{"compound": "Co4Al3Ge", "space_group": "Pmmm", "method": "DFT-r2SCAN", "density ρ [g/cm3]": 7.04, "decomposition energy (negative if stable) [meV per atom]": 27, "atomisation energy per atom [eV/atom]": 4.59, "DOS at the Fermi level [per eV per atom]": 0.25}
{"compound": "N-diniobium pentoxide", "space_group": "C2/m", "method": "r2SCANh", "remark": "without LO-TO splitting", "top zone-centre optical mode [cm-1]": 1037, "experimental value": "Nb2O5 (H, P2/m): highest zone-centre phonon = 995 cm⁻¹ (298 K)"}